triclinic Pb7MgZr8O24 (No. 1) / B3LYP / volume 15.0 Å3/atom